First-principles data

## gas-phase dissociative electron attachment e⁻ + TiCl3(NEt2) → TiCl2(NEt2) + Cl⁻
ωB97M-V//ωB97X-D3(BJ) results
remark: not checked against measurements
thermodynamic threshold (T = 0 K): 0.41 eV

## gas-phase dissociative electron attachment e⁻ + Al(allyl) → Al⁻ + allyl
ωB97M-V//ωB97X-D3(BJ) results
remark: not checked against measurements
thermodynamic threshold (T = 0 K): 2.43 eV

## gas-phase ion-pair formation e⁻ + GaH3(PMe3) → GaH3⁻ + PMe3⁺ + e⁻
ωB97M-V//ωB97X-D3(BJ) results
remark: not checked against measurements
thermodynamic threshold (T = 0 K): 8.50 eV

## gas-phase dissociative ionization e⁻ + AsMe2 → AsMe + CH3⁺ + 2 e⁻
ωB97M-V//ωB97X-D3(BJ) results
remark: not checked against measurements
thermodynamic threshold (T = 0 K): 12.30 eV

## dissociative (e,2e) ionization of gas-phase Ir(CO)2(NO) to NO⁺ and neutral Ir(CO)2
r2SCAN-D4//ωB97X-D3(BJ) results
remark: not checked against measurements
thermodynamic threshold (T = 0 K): 12.18 eV

## gas-phase dissociative ionization e⁻ + ZnEtF → ZnEt⁺ + F + 2 e⁻
B2GP-PLYP-D3(BJ)//ωB97X-D3(BJ) results
remark: not checked against measurements
thermodynamic threshold (T = 0 K): 12.38 eV

## the gas-phase dissociative ionization e⁻ + P(SiH3) → P + SiH3⁺ + 2 e⁻
CCSD(T)//ωB97X-D3(BJ) results
remark: not checked against measurements
thermodynamic threshold (T = 0 K): 10.63 eV

## the gas-phase dissociative ionization e⁻ + CoHF2 → CoHF⁺ + F + 2 e⁻
ωB97M-V//ωB97X-D3(BJ) results
remark: not checked against measurements; spin-contaminated
thermodynamic threshold (T = 0 K): 14.08 eV

## the gas-phase dissociative ionization e⁻ + Ti(NH2)(NMe2)2 → Ti(NMe2)2⁺ + NH2 + 2 e⁻
PBE0-D3(BJ)//ωB97X-D3(BJ) results
remark: not checked against measurements
thermodynamic threshold (T = 0 K): 9.71 eV

## gas-phase dissociative electron attachment e⁻ + AlEtCl → AlCl⁻ + C2H5
B2GP-PLYP-D3(BJ)//ωB97X-D3(BJ) results
remark: not checked against measurements
thermodynamic threshold (T = 0 K): 1.13 eV

## reaction AlH(NCO)(g) + e⁻ → Al(NCO)(g) + H⁻(g)
B2GP-PLYP-D3(BJ)//ωB97X-D3(BJ) results
remark: not checked against measurements
thermodynamic threshold (T = 0 K): 1.04 eV

## gas-phase dissociative ionization e⁻ + AlCl(OiPr) → Al(OiPr) + Cl⁺ + 2 e⁻
r2SCAN-D4//ωB97X-D3(BJ) results
remark: not checked against measurements
thermodynamic threshold (T = 0 K): 16.30 eV